Calculated properties

| Formula | Space group | Case | Theory | Bulk modulus [GPa] |
|---|---|---|---|---|
| orthorhombic Ta$_5$Hf$_3$N$_8$ | Amm2 | - | MACE-MPA-0 (machine-learned potential) | 327 |
| tetragonal Mg$_4$BaGeSi$_2$ | P4/mmm | - | DFT-PBEsol | 54 |
| tetragonal Mg$_3$BeS$_4$ | I$\bar{4}$2m | - | DFT-r2SCAN | 69 |
| Zr3AlTe | Cmcm | - | DFT-r2SCAN | 81 |
| Ti6CO2 | P-31m | - | DFT-r2SCAN | 196 |
| tetragonal In$_8$CoLa$_2$ | P4/mmm | - | SevenNet-l3i5 (machine-learned potential) | 56 |
| TiSiO4 | Cmmm | - | DFT-PBEsol | 256 |
| NpF3 | P63/m | - | SevenNet-0+D3(BJ) (machine-learned potential) | 56 |
| hexagonal Zr$_6$SiAs$_2$ | P$\bar{6}$2m | in the Zr$_6$SiSb$_2$ lattice | DFT-r2SCAN | 89 |
| hexagonal NiCaSi$_2$ | P6$_3$/mmc | - | PET-OMat-S (machine-learned potential) | 78 |
| tetragonal AlKSe$_2$ | I4/mcm | - | optPBE-vdW | 26 |
| cubic CoFe$_4$Nb | F$\bar{4}$3m | - | PET-OMat-S (machine-learned potential) | 178 |